1. Ag4 Ge1 S6 Si1 in No. 8: r2SCAN average electron effective mass 0.23 mₑ
2. C4H6 in C2/m: r²SCAN+D3(BJ) average electron effective mass 0.67 mₑ
3. Br1 Cl1 F1 H3 Pb1 in No. 62: SOGGA11 average electron effective mass 2.41 mₑ
4. As3 Li4 P1 Sr4 in No. 6, pressurized to 3 GPa: PBEsol+D3(BJ) average electron effective mass 0.52 mₑ
5. Ca2 Hf1 O6 Ti1 in No. 87: GLLB-SC (remark: doubtful) average electron effective mass 1.16 mₑ
6. In2 Lu1 O6 Y1 in No. 164: HLE16 average electron effective mass 0.42 mₑ
7. C₇H₇ClO₄ in No. 2: rVV10 (remark: doubtful) average electron effective mass 6.72 mₑ
8. As2 Pb1 S4 in No. 166: LDA average electron effective mass 0.17 mₑ